Within PBEsol, CdGa₂O₄ [I-4] is found to have a frequency of the lowest Γ-point optical mode (negative values denote imaginary frequencies) of 102.7 1/cm. TiS₂ [P-3m1] (+1.5% equibiaxial strain in (0001)) was studied in GFN1-xTB (tight binding) (remark: doubtful: it relaxed to a cell whose proportions differ from the given one's by over 8%), where its frequency of the lowest Γ-point optical mode (negative values denote imaginary frequencies) equals 215.3 1/cm. Within rVV10, SnSiGe₂ [P3m1] is found to have a frequency of the lowest Γ-point optical mode (negative values denote imaginary frequencies) of 46.21 1/cm. Within PET-MAD-S 1.6 (machine-learned potential), AuInS₂ [P3m1] is found to have a frequency of the lowest Γ-point optical mode (negative values denote imaginary frequencies) of 23.90 1/cm. Within PET-MAD-S 1.6 (machine-learned potential), AlSbP₂Br₂ [P2/m] is found to have a frequency of the lowest Γ-point optical mode (negative values denote imaginary frequencies) of -81.79 1/cm. Within r2SCAN, PtCuAl₃ [P3m1] (+1% equibiaxial strain in (0001)) is found to have a frequency of the lowest Γ-point optical mode (negative values denote imaginary frequencies) of 111.2 1/cm. Within r2SCAN, GaAs [P6₃/mmc] (fixed AlAs cell) is found to have a frequency of the lowest Γ-point optical mode (negative values denote imaginary frequencies) of 77.66 1/cm. delafossite LaCuO2 [R-3m] was studied in PBE, where its frequency of the lowest Γ-point optical mode (negative values denote imaginary frequencies) equals 108.0 1/cm, its average high-frequency dielectric constant equals 4.759, its directionally averaged long-wavelength refractive index equals 2.182 and its linear birefringence (e-ray index minus o-ray index) equals -0.104. ScInAlN3 [P3m1] was studied in PET-OMAD-S (machine-learned potential), where its frequency of the lowest Γ-point optical mode (negative values denote imaginary frequencies) equals 132.9 1/cm. Hg₂SeTe [P-4m2] was studied in PET-OMat-S (machine-learned potential), where its frequency of the lowest Γ-point optical mode (negative values denote imaginary frequencies) equals 19.54 1/cm. Within r2SCAN+rVV10, t-Te is found to have a frequency of the lowest Γ-point optical mode (negative values denote imaginary frequencies) of 87.67 1/cm. Within PBE, marcasite-type RuSb₂ [Pnnm] (-0.75% equibiaxial strain in (100)) is found to have a frequency of the lowest Γ-point optical mode (negative values denote imaginary frequencies) of 84.07 1/cm. Within MACE-MPA-0 (machine-learned potential), KLuS₂ [R-3m] (under an applied pressure of 1 GPa) is found to have a frequency of the lowest Γ-point optical mode (negative values denote imaginary frequencies) of 97.41 1/cm. wurtzite CdTe (+0.5% equibiaxial strain in (0001)) was studied in PBEsol, where its frequency of the lowest Γ-point optical mode (negative values denote imaginary frequencies) equals 26.21 1/cm. WO₃ [Pm-3m] was studied in PBE, where its frequency of the lowest Γ-point optical mode (negative values denote imaginary frequencies) equals -293.1 1/cm. Within PET-OMAD-S+D3(BJ) (machine-learned potential), Cd2Zn2S3Se [Pm] is found to have a frequency of the lowest Γ-point optical mode (negative values denote imaginary frequencies) of 26.44 1/cm.